DFT results

SevenNet-0 (machine-learned potential) predicts that CdGeN2 [P21/c] has a cell volume per atom of 14.5 Å^3/atom. MACE-MPA-0+D3(BJ) (machine-learned potential) predicts that Mg2O6SiSn [No. 146] ((10-10)-plane biaxial strain: +1.5%) has a cell volume per atom of 10.3 Å^3/atom. DFT (PBEsol) gives CoNi6Al [P4/mmm] a cell volume per atom of 10.7 Å^3/atom. DFT (PBEsol) gives CoNi3Si8 [No. 47] a cell volume per atom of 12.8 Å^3/atom. PET-OMat-S+D3(BJ) (machine-learned potential) gives AlO7VY2 [No. 8] a cell volume per atom of 14.2 Å^3/atom. SevenNet-0 (machine-learned potential) predicts that S3SbTl3 [No. 160] has a cell volume per atom of 30.1 Å^3/atom. GFN1-xTB (tight binding) predicts that Al3AsGaP3 [No. 160] (+2.4% [0001] uniaxial strain) has a cell volume per atom of 22.0 Å^3/atom. GFN1-xTB (tight binding) predicts that Ge5Sn [No. 12] has a cell volume per atom of 25.5 Å^3/atom.